Simulation summary

At the rev-vdW-DF2 level, the decomposition of N2O* to NO* + N* over Rh(111) in the presence of coadsorbed cyclopentadienyl (Cp) at 1.9 nm⁻² (1.57 nm² of surface per periodic cell) shows a N-N distance in the transition state (breaking bond) of 1.74 Å, a magnitude of the transition state's imaginary frequency (rigid slab) of 61 cm-1, a net Bader charge on the adsorbate in the transition state of -0.76 e and a zero-point correction to the forward barrier of -0.03 eV.